crystal  space group  method  remark  formation energy [eV/atom]
tetragonal SnTiSr₂O₆  #123  LAK  doubtful: it includes the strain energy of another functional's geometry  -2.99